{"compound": "monoclinic ordered Cs0.5Rb0.5CN", "space_group": "Pm", "system": "1 + 1 superlattice", "method": "r2SCAN", "electron effective mass [m0]": 0.73}
{"compound": "triclinic LaBrClI", "space_group": "P-1", "system": "2 + 2 superlattice", "method": "HSE06", "electron effective mass [m0]": 1.10}
{"compound": "orthorhombic SnPbBi2O4Cl2", "space_group": "Amm2", "method": "r2SCAN", "electron effective mass [m0]": 0.37}
{"compound": "rhombohedral NaLiPbGeBr6", "space_group": "R3", "method": "r2SCAN", "remark": "doubtful", "electron effective mass [m0]": 0.80}
{"compound": "trigonal ScAgCdP2", "space_group": "P3m1", "method": "HSE06", "electron effective mass [m0]": 0.59}
{"compound": "tetragonal Ca2ZrSiO6", "space_group": "P4/mmm", "system": "1 + 1 superlattice", "method": "HSE06", "remark": "doubtful", "electron effective mass [m0]": 0.50}
{"compound": "orthorhombic MgSiAsP", "space_group": "I212121", "system": "1 + 1 superlattice", "method": "PBEsol+D3(BJ)", "electron effective mass [m0]": 0.34}
{"compound": "ZnCN2", "space_group": "R-3m", "method": "r2SCAN+D3(BJ)", "electron effective mass [m0]": 0.68}